First-principles data

1. KZnP (P63/mmc): PBEsol calculated band gap 0.92 eV
2. B4 zinc oxide, +3.6% (0001) biaxial strain, out-of-plane dimension fixed: PBEsol mean distance to the nearest neighbour 2.017 Å, shortest distance from Zn to its first shell of neighbours 2.017 Å, longest distance from Zn to its first shell of neighbours 2.021 Å